## ClRe₃S₄ (space group P1̄), 2D sheet, 1 monolayer
DFT (LDA) results
CBM depth below vacuum: 5.5 eV

## SnGe (space group F-43m), (110) surface, 8.8 Å film, hydrogen-capped
DFT (r2SCAN) results
CBM depth below vacuum: 3.9 eV

## Bi2Te2Se (space group R-3m), sheet, 2 layers
PBE+D3 results
CBM depth below vacuum: 4.6 eV

## Sr2MoRuO6 (space group I4/m), (100) surface, 11.2 Å film
DFT (PBE) results
CBM depth below vacuum: 3.8 eV